Simulation summary

With DFT-PBEsol, we obtain for the Ba4Ti3O10 member of the Ruddlesden-Popper homologous series ((001) film, -2% biaxial strain, Fmm2) (remark: not checked against measurements) a lowest zone-center optical phonon (34-atom cell, no LO-TO splitting) of 43 cm-1 and a highest zone-center optical phonon (34-atom cell, no LO-TO splitting) of 769 cm-1.
With DFT-PBEsol, we obtain for a perovskite cell of 8 BaTiO3 units with co-substitution of 4 Ba by Na and 4 Ti by Nb (one SQS realization, σ = 0, space group Cc) (remark: not checked against measurements) a lowest zone-center optical phonon (40-atom cell, no LO-TO splitting) of 69 cm-1 and a highest zone-center optical phonon (40-atom cell, no LO-TO splitting) of 871 cm-1.
Calculations on a perovskite cell of 8 SrZrO3 units with co-substitution of 1 Zr by Zn and 2 Sr by La (relaxed to zero stress, lowest-energy configuration sampled, SG P1) with DFT-PBEsol (remark: not checked against measurements) yield a lowest zone-center optical phonon (40-atom cell, no LO-TO splitting) of 59 cm-1 and a highest zone-center optical phonon (40-atom cell, no LO-TO splitting) of 760 cm-1.
Calculations on a (110) superlattice composed of the perovskites SrTiO3 and SrZrO3 (alternating blocks of 3 and 1 cation layers, unstressed cell, SG P21) with DFT-PBEsol (remark: not checked against measurements) yield a lowest zone-center optical phonon (80-atom cell, no LO-TO splitting) of 37 cm-1 and a highest zone-center optical phonon (80-atom cell, no LO-TO splitting) of 834 cm-1.
Calculations on B1 MgO in which 2 Mg atoms are replaced by Nb and 6 more by Li, in 16 formula units (lowest arrangement found, stress-free, space group Fmmm) with DFT-PBEsol (remark: not checked against measurements) yield a lowest zone-center optical phonon (32-atom cell, no LO-TO splitting) of 137 cm-1 and a highest zone-center optical phonon (32-atom cell, no LO-TO splitting) of 763 cm-1.
With DFT-PBEsol, we obtain for a (110) superlattice composed of the perovskites BaTiO3 and CaTiO3 (1/1 superlattice, fully relaxed, space group Amm2) (remark: not checked against measurements; functionals give different forms of the perovskite cell) a lowest zone-center optical phonon (40-atom cell, no LO-TO splitting) of 74 cm-1 and a highest zone-center optical phonon (40-atom cell, no LO-TO splitting) of 809 cm-1.
With DFT-PBEsol, we obtain for perovskite SrHfO3 with 1 In_Hf and 1 Ta_Hf substitutions in 8 formula units (lowest-energy configuration found, relaxed to zero stress, space group P-1) (remark: not checked against measurements) a lowest zone-center optical phonon (40-atom cell, no LO-TO splitting) of 64 cm-1 and a highest zone-center optical phonon (40-atom cell, no LO-TO splitting) of 810 cm-1.
With DFT-PBEsol, we obtain for KNbO3 with the perovskite structure (Cm-symmetry film with +2% equibiaxial strain in the (111) plane) (remark: not checked against measurements) a lowest zone-center optical phonon (20-atom cell, no LO-TO splitting) of 114 cm-1 and a highest zone-center optical phonon (20-atom cell, no LO-TO splitting) of 866 cm-1.